Simulation summary

Q: What does rVV10 give for NbSeTe [P3m1] (remark: doubtful: it includes the strain energy of another functional's geometry)?
A: The total energy with respect to the P$\bar{6}$m2 configuration with 35% unlike-atom pairs is -1.797 meV/atom.